DFT results

Si4GeSn3 (space group Pmm2), at 0.5 GPa
functional: GGA-PBEsol
N(E) within ~0.2 eV of E_F: 0.050 states/eV per atom

cubic Co2Si (space group Fm-3m), biaxial ε_∥ = -2%, (001) plane
functional: WC
N(E) within ~0.2 eV of E_F: 1.473 states/eV per atom
⟨v_F⟩: 2.974 10⁵ m/s
spin polarisation in the vicinity of the Fermi level: -22.52 %
highest spin moment of any atom: 0.162 Bohr magnetons

tetragonal UNI (space group P4/nmm)
functional: r²SCAN+D3(BJ)
remark: doubtful
N(E) within ~0.2 eV of E_F: 0.559 states/eV per atom
spin polarisation in the vicinity of the Fermi level: 100 %

orthorhombic NbMo2 (space group Cmmm), same cell size and shape as WMo2
functional: r2SCAN meta-GGA
N(E) within ~0.2 eV of E_F: 0.487 states/eV per atom
ħω_p (directional average): 8.116 eV
direction-averaged ρλ: 6.924 10⁻¹⁶ Ω m²